First-principles data

YMgO (Cmce)
functional: DFT-r2SCAN
G: 23 GPa
Young's modulus of elasticity: 61 GPa

spinel ZnGa2O4 (Fd-3m)
functional: DFT-r2SCAN
density: 6.18 g/cm³
energy relative to competing phases: -54 meV atom⁻¹
cohesive energy of the solid: 4.66 eV/atom
measured: density = 6.17 g/cm³ (spinel, single crystal)

CuNd₂Sn₆ (100) surface (Cmmm, #65)
functional: DFT-r2SCAN
WF: 3.99 eV

O₃Sr (100) surface (Aea2, #41)
functional: DFT-r2SCAN
remark: on (100), next to O
final-state energy for CH₄ dissociation onto adjacent sites (r2SCAN): -1.57 eV

Ca₇Sc₁₆Se₃₂Sn (C2/m, #12)
functional: HSEsol
density: 4.36 g/cm³
energy relative to competing phases: 14 meV atom⁻¹

Ge₃Mo₅ (112) surface (I4/mcm, #140)
functional: DFT-r2SCAN
surface energy σ: 1.81 J/m2

Ga₂HfTa₃ (113) surface (Fmm2, #42)
functional: DFT-r2SCAN
surface energy σ: 2.49 J/m2

Li2CdGeS4 (Pmn21)
functional: r2SCAN+rVV10
mean specific surface energy of the Wulff polyhedron: 0.50 J/m2
nanoparticle formation energy (size 5 nm): -0.904 eV/atom